r2SCAN+rVV10 run on Cs2PbNp3S8 in R3m finished: energy above hull = 97 meV/atom, cohesive energy = 4.69 eV/atom, density = 5.04 g/cm³, formation energy with spin-orbit coupling = -1.531 eV/atom
r2SCAN run on CaPdF6 in R-3m finished: energy above hull = 48 meV/atom, cohesive energy = 3.91 eV/atom, density = 4.43 g/cm³; vs experiment: CaPdF6 (LiSbF6 type, R-3): density 3.81 g/cm³ (X-ray)